Calculated properties

formula  symmetry  case  theory  remark  surface energy [J/m2]
CaPdAlSi2  I-4m2  (103) surface  DFT-r2SCAN  -  1.1
AcAsS(101) surface  C2/m, monoclinic  -  DFT-r2SCAN  -  0.6
Ca2Bi2O7(101) surface  Pnma, orthorhombic  -  DFT-r2SCAN  may be polar  1.1
YReB4(010) surface  Pbam, orthorhombic  -  DFT-r2SCAN  -  2.6
Ca8Ni3Au5  Cmm2  (001) surface, no spin  DFT-r2SCAN  -  0.6
FeCoSi2(210) surface  P21, monoclinic  -  DFT-r2SCAN  -  2.2
Co2Ga2GeSb(0001) surface  R3m, rhombohedral  no spin  DFT-r2SCAN  -  0.7
Ta2Ge2C(0001) surface  P-3m1, trigonal  -  DFT-r2SCAN  -  0.2
La3Lu3MoSb2(10-10) surface  P-62m, hexagonal  -  DFT-PBEsol  -  1.0
CsLaIr4Ge2Si2(001) surface  P4/mmm, tetragonal  another cut  DFT-r2SCAN  -  0.5
PbS  Pnma  (111) surface  r²SCAN+rVV10  perhaps lowered by a distortion  0.3
ScAsO3(001) surface  Pnma, orthorhombic  -  DFT-r2SCAN  -  0.3
Gd8MnGa7O24(10-2) surface  P21/c, monoclinic  -  DFT-r2SCAN  -  1.3
manganese aluminum(10-1) surface  P-1, triclinic  -  DFT-r2SCAN  -  1.9
Sc5Te4Se4  P1  (100) surface  r²SCAN+rVV10  -  0.6
Ra3GaN3  P63/m  (10-11) surface  DFT-r2SCAN  -  0.4
Pt2AgAu3(011) surface  Cmcm, orthorhombic  -  r²SCAN+rVV10  -  1.6
cadmium hydroxyfluoride(10-11) surface  R3m, rhombohedral  -  r²SCAN+rVV10  -  0.7
CsScTe4  P4/nbm  (110) surface  r²SCAN+rVV10  -  0.4
Ba2Sc2O5  Cmmm  (110) surface  DFT-r2SCAN  -  0.9
NaSn2I4Br(001) surface  Cmcm, orthorhombic  -  DFT-r2SCAN  -  0.1
TaWSi4(10-13) surface  P6422, hexagonal  -  DFT-r2SCAN  -  2.1
RbNbTeO6  Imma  (110) surface  DFT-r2SCAN  -  1.1
LiAgGa2O4(10-1) surface  Pc, monoclinic  -  DFT-r2SCAN  -  1.2
SrLaAlTiO6(111) surface  P4bm, tetragonal  -  DFT-r2SCAN  -  1.5
trinickel boride(110) surface  Pnma, orthorhombic  no spin  r²SCAN+rVV10  -  2.9
Pt3B(11-21) surface  P6322, hexagonal  -  RPBE  -  1.2
δ′-strontium metasilicate(001) surface  -  -  DFT-r2SCAN  -  0.8
Zr3Au4Sn4(110) surface  P-43m, cubic  -  DFT-r2SCAN  -  1.4
lithium ditellurite(11-1) surface  P21, monoclinic  -  DFT-r2SCAN  -  0.2
Mg15Te4Se11(20-1) surface  P21, monoclinic  -  DFT-r2SCAN  -  0.5
PdAl3(112) surface  Cmcm, orthorhombic  -  DFT-PBEsol  -  1.2